Within RPBE on r2SCAN geometries, Sb_Ta substitutional defect in amorphous Ru50Ta50 (site-averaged) (remark: the same calculation in r2SCAN missed its lab check; a learned potential made the glass; only 1 site gave a value; sites were chosen for an easy hop of the host's atom) is found to have an activation energy of the vacancy hop relative to Ta's own (barrier difference less binding) of -1.21 eV. A freestanding 0.23-nm-thick (112)-oriented thin film of Al3Hf in I4/mmm (D0_22, 1 atomic layer thick, T = 300 K, transport along [11-1]) was studied in PBEsol + non-self-consistent spin-orbit coupling on rescaled r2SCAN geometries (remark: not checked against measurements; the relaxation wasn't fully converged; functionals differ widely on its moments; run without spin, though it may be magnetic), where its ballistic conductance per width (Fermi level shifted by -0.2 eV) equals 2.56 G₀/nm, its ballistic conductance per width (Fermi level shifted by -0.1 eV) equals 2.96 G₀/nm, its ballistic conductance per width (Fermi level shifted by +0.1 eV) equals 3.23 G₀/nm and its ballistic conductance per width (Fermi level shifted by +0.2 eV) equals 2.10 G₀/nm. O on C's site next to Ti on Si's site in 4H-SiC in P63mc (4H polytype, charge -1, spin 1/2, on the hexagonal site of C and the quasi-cubic site of Si, about Cs symmetry, nucleus: C with 3 Si at 1.84 to 1.86 Å and 1 Ti at 2.30 Å, 2.3 Å from the atom with the most spin) was studied in DD-PBE0 on HSE06 geometries, where its isotropic ¹³C hyperfine coupling a equals -11.1 MHz, its axial ¹³C hyperfine coupling b (A∥ = a + 2b) equals -0.55 MHz and its net spin on the atom (in its Voronoi cell) equals 0.008 electrons. The ligand transfer Cl* + Ga(CH3)3 → CH3* + GaCl(CH3)2, which hands CH3 to a top Mg atom (originally bonded to 5 Cl) on (10-14)-oriented MgCl2 surface (surface area of 1.56 nm² per cell) was studied in r2SCAN+rVV10, where its zero-point correction to the adsorption energy before reaction equals 0.05 eV and its zero-point correction to the reaction energy (from the separated reactants to the separated products) equals 0.00 eV. The Sc_Mg–F_O pair in periclase (MgO) (charge +1, spin 1/2, about C2v symmetry, nucleus: Mg with 6 O at 2.10 to 2.13 Å, 2.97 Å from the atom with the most spin, mean of 2 alike) was studied in HSE06 (remark: the isotropic part lacks core polarization), where its principal ²⁵Mg hyperfine value (smallest in size) equals 0.16 MHz, its principal ²⁵Mg hyperfine value (middle in size) equals 0.79 MHz and its principal ²⁵Mg hyperfine value (largest in size) equals 0.80 MHz. An O atom (bonded to 1 Ga and 2 Zn; 3.46 Å from the defect) at an O vacancy holding one H (charge +1; as H on metal; the missing O was bonded to 2 Ga and 2 Zn; nearest metals Ga at 1.8 Å, Ga at 2.1 Å, Zn at 2.4 Å, Zn at 2.4 Å and Zn at 3.5 Å) in amorphous ternary oxide containing gallium and zinc in a mole ratio of 1 to 1 was studied in HSE06 on r2SCAN geometries (remark: such values missed their lab check; a learned potential made the glass), where its quadrupole coupling C_Q of ¹⁷O equals 5.28 MHz. Within r2SCAN+rVV10 on r2SCAN geometries, one impact of a neutral 25 eV Ar atom on β-Si3N4(0001) with 6.0 F per nm² and 6.0 NH per nm² (θ = 0°, impact point 0.1 Å from the uppermost Si atom, impact parameter 0.93 Å to an F at +1.1 Å and 0.10 Å to an Si at −0.1 Å relative to the top, T_s = 0 K, at the instant of maximum projectile force) (remark: not checked against measurements; one trajectory, not a mean) is found to have a potential energy (relative to the slab at rest and the projectile far away) of 6.65 eV. gaseous Cu(NH3) (name: amminecopper) was studied in PBE0-D3(BJ)//ωB97X-D3(BJ) (remark: not checked against measurements), where its adiabatic electron affinity (the anion is in loosely held pieces) equals 0.83 eV and its anion vertical detachment energy (the anion is in loosely held pieces) equals 1.32 eV. Within LAK on r2SCAN geometries, a Zn atom (bonded to 4 O; 2.93 Å from the defect) at an O vacancy (charge +2; the missing O was bonded to 3 Ga; nearest metals Ga at 2.1 Å, Ga at 2.1 Å, Ga at 2.6 Å, Ga at 2.8 Å and Zn at 2.9 Å) in amorphous Ga-Zn oxide (Ga:Zn = 2:1) (remark: such values missed their lab check; a learned potential made the glass) is found to have a quadrupole coupling C_Q of ⁶⁷Zn of 25.1 MHz. Within RPBE + defect scattering theory, the V_Cu–N_i pair in CuAl2 in I4/mcm (remark: not checked against measurements) is found to have a residual resistivity in the dilute limit (averaged over directions) of 11.6 μΩ cm per at.%. Within ωB97M-V/SMD//B3LYP-D4, the breaking of the Si-O bond in a cluster model of SiO2, Si(OH)2F-OSiH3, on reaction with F⁻ in the aqueous phase (1 extra explicit H2O, 1 M etchant, associative mechanism) (remark: this method missed its lab check; with so few waters the barrier may be far off) is found to have a gas-phase electronic part of the Gibbs energy barrier at 25 °C of 27.0 kJ/mol, a continuum solvation part of the Gibbs energy barrier at 25 °C of 37.2 kJ/mol, a zero-point part of the Gibbs energy barrier at 25 °C of -2.8 kJ/mol, a thermal enthalpy part of the Gibbs energy barrier at 25 °C of -3.4 kJ/mol and an entropic (-TΔS) part of the Gibbs energy barrier at 25 °C of 6.1 kJ/mol. CH3CCH adsorbed on Al/Ni-terminated NiAl(110) precovered with 5.3 Al(CH3) per nm² (0.94 nm² cell) was studied in optB88-vdW//rev-vdW-DF2 (remark: the same calculation in rev-vdW-DF2 missed its lab check on clean surfaces), where its adsorption energy (negative if bound) equals -1.76 eV and its change in adsorption energy from the clean surface (positive if weaker) equals 0.17 eV. Within DD-PBE0 on HSE06 geometries, the Ti_Hf–F_O pair in HfSiO4 in I4_1/amd (charge -1, spin 1, about Cs symmetry, nucleus: Ti with 7 O at 2.11 to 2.36 Å, part of the defect and with the most spin) (remark: transition-metal guests' couplings missed their lab check; the orbital term is left out, and may be large) is found to have an axial ⁴⁷Ti hyperfine coupling b (A∥ = a + 2b) of -4.99 MHz. Within DD-PBE0 on HSE06 geometries, the Ge_Y–F_O pair in cubic Y2O3 (charge -1, spin 1/2, on the Y site with 6 O at a mean 2.28 Å, about C1 symmetry, nucleus: Y with 1 F at 2.22 Å and 5 O at 2.23 to 2.34 Å, 3.48 Å from the atom with the most spin) (remark: the isotropic part lacks core polarization) is found to have an isotropic ⁸⁹Y hyperfine coupling a of -10.7 MHz and an axial ⁸⁹Y hyperfine coupling b (A∥ = a + 2b) of -1.72 MHz. interstitial H near the interface of Al2O3 on cation-terminated In0.5Ga0.5As(001) (0.4 Å into the amorphous Al2O3 from interface 1, the upper cation-terminated (001) face of In0.5Ga0.5As against Al2O3, bonded to 1 O at charge +1, bonded to 1 In at charge -1) was studied in TASK (remark: one site in one model; shallow levels aren't counted; includes a wider rearrangement of the stack), where its stable charge with the Fermi level at the VBM of In0.5Ga0.5As equals 1 e and its stable charge with the Fermi level at the CBM of In0.5Ga0.5As equals -1 e. An O atom (bonded to 2 Ga and 2 Zn; to 2 Ga and 1 Zn without the defect; 3.68 Å from the defect) at an O vacancy holding one H (charge -1; as H on metal; the missing O was bonded to 1 Ga and 3 Zn; nearest metals Ga at 1.6 Å, Zn at 1.8 Å, Zn at 2.1 Å, Zn at 2.7 Å and Ga at 3.2 Å) in amorphous ternary oxide containing gallium and zinc in a mole ratio of 1 to 5 was studied in LAK on r2SCAN geometries (remark: such values missed their lab check; a learned potential made the glass; metals trap two of the electrons, and in HSE06 such forms are almost never as stable as charge +1), where its quadrupole coupling C_Q of ¹⁷O equals -3.66 MHz.